monoclinic Ag₄EuIn₈ in C2/m, neutral V_In defect (site 3 of 4), 26-site supercell, all Δμ = 0 relative to the elemental phases | PET-OMat-S (machine-learned potential) | defect formation energy 0.06 eV
TaV2N in C2/m, (010) surface, 4.4 Å film | PET-OMat-S (machine-learned potential) | surface energy per unit area 2.16 J m-2
orthorhombic PdZn₅ in Cmmm, (010) facet, 11.5 Å thin film | PBEsol | surface energy per unit area 1.28 J m-2
orthorhombic Mo₂Ta₃W in Cmmm, (100) facet, 6.9 Å thin film | HSE06 | theoretical E_gap 0.00 eV
monoclinic Ge₅Si₃Sn₄ in Cm | MACE-MPA-0 (machine-learned potential) | ΔHf 0.07 eV atom⁻¹
tetragonal BaFGaSb in P4/nmm, neutral V_F defect, 32-site supercell, all Δμ = 0 relative to the elemental phases | PBEsol | defect formation energy 5.70 eV
orthorhombic MgNi₂Pd₂Pt₄ in Imm2 | LDA | magnetic moment 0.02 μB/atom
monoclinic Pd₂Pt₅Zn in C2/m, neutral V_Pt defect (next to 4 Pd, 6 Pt and 2 Zn), 32-site supercell, all Δμ = 0 relative to the elemental phases | TM (remark: doubtful: it includes the strain energy of another functional's geometry) | defect formation energy 2.09 eV
tetragonal O₄SnZr in I4̄m2, (100) facet, 4.0 Å thin film | r2SCAN | electron affinity (EA) 4.59 eV
monoclinic As₅Ga₄In₆P₃Sb₂ in Cm | HSE06 | theoretical E_gap 0.00 eV
orthorhombic AuLaSSrTe₂ in Cmcm, (010) facet, 14.4 Å thin film | PBEsol+D3(BJ) | ionization energy 3.48 eV
monoclinic AlGaS₂Se in Cc | PBEsol | arithmetic mean of the Voigt and Reuss shear moduli 19.06 GPa | isotropic Young's modulus in the Voigt–Reuss–Hill (VRH) scheme 46.81 GPa | ω_max(Γ) of the simulation cell 464.9 cm-1 | energy of mixing ΔE_mix (reference states: Ga₂S₂Se and Al₂S₂Se, both in space group I41md) 1.689 meV per atom | ν (Hill average) 0.228 | longitudinal wave velocity of the polycrystalline aggregate 4.063 km s⁻¹
monoclinic S₅TeZn₆ in C2, (100) facet, 5.8 Å thin film | HSE06 | average nearest-neighbour interatomic distance 2.320 Å | z_max − z_min of the slab's atomic positions 4.122 Å | minimum atomic pair distance r_min 2.276 Å
HfIn2 in Cmmm, (010) surface, 20.2 Å film | r2SCAN+SOC | E_vac − EF 3.93 eV
ZnInGa, (001) film, about 12 Å thick (on the ordered crystal's own axes) | HSE06 | E_vac − EF 4.05 eV
rhombohedral Mn₇Zr₆ in R3̄m, (101̄1) facet, 12.5 Å thin film | HSE06 | E_vac − EF 3.32 eV
monoclinic As₂La₆S in C2/m | SevenNet-l3i5 (machine-learned potential) (remark: doubtful: it relaxed to a cell whose proportions differ from the given one's by over 8%) | arithmetic mean of the Voigt and Reuss shear moduli 13.81 GPa | isotropic Young's modulus in the Voigt–Reuss–Hill (VRH) scheme 37.44 GPa | ω_max(Γ) of the simulation cell 283.1 cm-1 | ν (Hill average) 0.355 | longitudinal wave velocity of the polycrystalline aggregate 3.189 km s⁻¹ | polycrystalline transverse sound velocity 1.510 km s⁻¹
monoclinic S₈Se₂Ta₂W₃ in Cm, two-dimensional (2D) nanosheet, 1 monolayer | BEEF-vdW | ionization energy 5.96 eV
Al₃MoTi₂, (100)-oriented slab, approximately 8 Å thick, indexed in the ordered unit cell, with Ge on the outermost Al sites | LDA | density of electronic states g(E) within roughly 0.2 eV on either side of the Fermi level 0.661 states/eV per atom
monoclinic HfSe₂TaTe₂ in C2/m | MS-B86bl | density of electronic states g(E) within roughly 0.4 eV on either side of the Fermi level 0.453 states/eV per atom
tetragonal O₄SeSr in I4₁/a, (001) facet, 6.1 Å thin film | LDA | ionization energy 7.37 eV
Zr5Co2Ga in I4/mcm, Li substituting for Ga, 1 in 4 | LDA | density of electronic states g(E) within roughly 0.4 eV on either side of the Fermi level 1.185 states/eV per atom
hexagonal AlInMg₄Pt₂ in P6̄m2, (112̄0) facet, 9.0 Å thin film | HSEsol | density of electronic states g(E) within roughly 0.2 eV on either side of the Fermi level 0.356 states/eV per atom
Hf2VS6 in R-3, sheet, 2 layers | WC | density of electronic states g(E) within roughly 0.2 eV on either side of the Fermi level 0.505 states/eV per atom | spin polarization near EF 99.15 % | largest atomic spin magnetic moment 1.168 μ_B